First-principles data

formula; symmetry; system; functional; remark; result; experimental value
Ta6CrRu; I4/mmm; -; DFT (PBEsol); -; lowest zone-centre optic mode frequency (negative when imaginary) 113.0 cm^-1; -
Ca2SnO4; Pbam; Pb-for-Sn substitution (PbSn), substitution level 1/4; DFT (PBEsol); -; ΔE_sub 2.52 eV; -
InCrS3; -; neutral antisite Cr on the In sublattice (CrIn) in a sheet, simulation box of 20 atoms; DFT (PBEsol); -; "net spin magnetisation per cell 15 Bohr magnetons; largest atomic spin magnetic moment 2.791 Bohr magnetons"; -
Pb2SnSTe2; P-3m1; -; SG4; doubtful: the gap is so narrow that the bands may be inverted; harmonic average of the effective mass of holes over crystal directions 0.095 mₑ; -
TaCo2P2; P-3m1; Cl-for-P substitution (ClP), substitution level 1/12; DFT (PBEsol); -; ΔE_sub 3.24 eV; -
(110) NiTaO4 surface; I41md; film thickness 11.6 Å; LDA+U; -; magnetic moment 0.17 μB/atom; -
Pb2SnSe2Te; P3m1; Cu substituting for Sn, 1 in 4; HSE06 hybrid DFT; doubtful: it includes the strain energy of another functional's geometry; ΔE_sub 1.02 eV; -
AuAg12Sn3; Amm2; neutral Sn-on-Ag antisite (site 1 of 7), 32-atom cell, from the pure elements; r2SCAN meta-GGA; -; defect formation enthalpy ΔHf 0.44 eV; -
TiSi; Cmmm; neutral Ti-site vacancy (VTi), Ti-rich environment, 32 atoms per supercell; BEEF-vdW; -; defect formation enthalpy ΔHf 1.53 eV; -
(110) SnSe surface; I4/m; film thickness 12.1 Å; DFT-LDA; -; computed Eg 1.12 eV; bulk SnSe (orthorhombic distorted rocksalt): band gap 0.9 eV
Al5P2As2Sb; Cm; Sn-for-Al substitution (SnAl) (next to 1 As and 3 P), substitution level 1/15; DFT-LDA; doubtful; "net spin magnetisation per cell 0.246 Bohr magnetons; largest atomic spin magnetic moment 0.033 Bohr magnetons"; -
Sc6P3As2Sb; C2/m; neutral P-site vacancy (VP) (site 2 of 2), simulation box of 36 atoms; r2SCAN+SOC; -; DOS within ~0.4 eV of EF 0.220 states/eV per atom; -
CaLa3Pt8; Cm; K-for-La substitution (KLa) (next to 1 Ca, 3 La and 12 Pt), substitution level 1/9; rMS-RPBEl; -; DOS within ~0.4 eV of EF 0.554 states/eV per atom; -
In15FeSe16; P3m1; -; LDA+U; -; largest atomic spin magnetic moment 3.565 Bohr magnetons; -
Ruddlesden-Popper Ba2SnO4; -; Sc-for-Ba substitution (ScBa), substitution level 1/10; HSE06 hybrid DFT; -; computed maximum bandgap in the neighbourhood of the Fermi energy 3.256 eV; -
NbRuNiAl; F-43m; -; r2SCAN meta-GGA; -; lattice parameter a 6.079 angstrom; -